First-principles data

Calculations on a vanadium atom occupying a W lattice site (next to 5 S and 1 Te) in a sheet of W2S3Te (1/12 substitution) with HSE (remark: doubtful: it includes the strain energy of another functional's geometry) yield a substitution energy of -0.17 eV.
With vdW-DF-cx, we obtain for Pd8Zn2Sb (110) [C2/m, No. 12] (3.9-Å-thick slab) a work function of 4.69 eV.